First-principles data

[DFT-r2SCAN] C dangling bond with three Si neighbors and an added F atom near the polar 4H-SiC/SiO2 interface in model 3, in the 4H-SiC, 0.9 Å away from interface 2 with SiO2, C face (000-1) (remark: one site in one model; the site was built around H, so may be tight; a lower structure may be missing; not checked against measurements): E_bind(F) w.r.t. F_i 7.1 Å into 4H-SiC, positive if bound, EF at VBM(4H-SiC) = 3.96 eV, F trapping energy relative to the F interstitial 7.1 Å into 4H-SiC (positive = bound), EF at the gap center of 4H-SiC = 3.76 eV, F trapping energy relative to the F interstitial 7.1 Å into 4H-SiC (positive = bound), EF = EC of 4H-SiC = 1.26 eV